Calculated properties

[PBEsol] Am2O2BrCl in P4mm, +2% biaxial strain in the (100) plane: average volume per atom = 18.7 Å^3/atom